Calculated properties

| compound | case | theory | remark | ground-state q_Bader(O) [e] | max–min spread in initial-state O 1s chemical shifts among like atoms [eV] |
|---|---|---|---|---|---|
| hydroxylated α-cristobalite SiO2(101) (single silanols, 4.9 OH/nm²) | O atom (in C7H9O3Ru; bonded to O and C; one of 2 alike) of the adsorbed product of the step O-Ru(EtCp)* + O3 → O-Ru(EtCpO3)* (earlier: Ru(EtCp)(dmpd) binds at O-H and loses dmpd as Hdmpd; dmpd = 2,4-dimethylpentadienyl), coverage 0.61 per nm² | r2SCAN on r2SCAN+rVV10 geometries | the product may have lower forms | -0.53 | 0.18 |